| formula | case | method | remark | log10 k_−1 (k_−1 in s⁻¹, reverse step, ZPE-corrected) at 125 °C | log10 k_−1 (k_−1 in s⁻¹, reverse step, ZPE-corrected) at 400 °C |
|---|---|---|---|---|---|
| Si0.75Ge0.25(001)/SiO2 interface with Si0.75Ge0.25 pseudomorphically strained to Si | Si dangling bond (backed by two Si and one Ge, a model of the Pb1 centre) near the interface, 1.0 Å into the Si0.75Ge0.25 from interface 1, total charge 0, reaction: Si• + HF → Si-F + H | RPBE + transition-state theory with a kT/h prefactor | one path at one site in one model; a route with other bond changes is lower; an end point may not be fully relaxed; more than one step, with one saddle converged; not checked against measurements | -0.4 | 5.3 |